{"compound": "MoRu3Si2", "space_group": "P4/mmm, No. 123", "method": "r2SCAN", "density of electronic states g(E) within roughly 0.2 eV on either side of the Fermi level [states/eV per atom]": 0.351, "direction-averaged Drude plasma frequency [eV]": 5.725, "basal-plane Drude plasma energy ħω_p [eV]": 6.588, "unscreened plasma frequency along c [eV]": 3.396, "ρ × λ (directional average) [10⁻¹⁶ Ω m²]": 10.89, "bulk resistivity × MFP, basal plane [10⁻¹⁶ Ω m²]": 8.130}
{"compound": "MoP", "space_group": "Pnma, No. 62", "method": "LDA", "density of electronic states g(E) within roughly 0.2 eV on either side of the Fermi level [states/eV per atom]": 0.501, "E − E(WC-type) [meV/atom]": 91.87}